LDA predicts that Cu3Au-type VPt3 has a density of electronic states g(E) within roughly 0.4 eV on either side of the Fermi level of 1.026 states/eV per atom, a DOS spin polarization near E_F of 61.39 %, a max. atomic spin moment m_s of 1.325 μ_B, a magnetocrystalline anisotropy energy (positive for an easy axis) of 0.000 meV per atom, a magnetocrystalline anisotropy energy per unit volume (positive values favor an easy axis) of 0.000 MJ/m³ and a local orbital moment on the most magnetic species of 0.017 μ_B. When VPt3 (phase not stated) is measured, the ordered moment is 1 μB (for V, 1.7 K, atomically ordered).